Computed values

## Hf4NbMoC6 (hafnium niobium molybdenum carbide) (space group Amm2)
optB88-vdW results
theoretical band gap: 0.00 eV